DFT results

## Ni3CoCr (space group P21/m)
r2SCAN results
⟨q_Bader⟩(Cr): 0.68 e
⟨q_Bader⟩(Co): 0.06 e
⟨q_Bader⟩(Ni): -0.25 e

## ScY4Se5 (space group I4/mmm)
r2SCAN results
⟨q_Bader⟩(Y): 1.68 e
⟨q_Bader⟩(Sc): 1.57 e
⟨q_Bader⟩(Se): -1.66 e

## IrTlRb2Cl6 (space group Pmmn)
r²SCAN+rVV10 results
⟨q_Bader⟩(Rb): 0.89 e
⟨q_Bader⟩(Tl): 0.79 e
⟨q_Bader⟩(Ir): 1.03 e
⟨q_Bader⟩(Cl): -0.60 e

## SnAlAu2La (space group P4/nmm)
r2SCAN results
⟨q_Bader⟩(La): 1.58 e
⟨q_Bader⟩(Au): -1.71 e
⟨q_Bader⟩(Al): 1.65 e
⟨q_Bader⟩(Sn): 0.20 e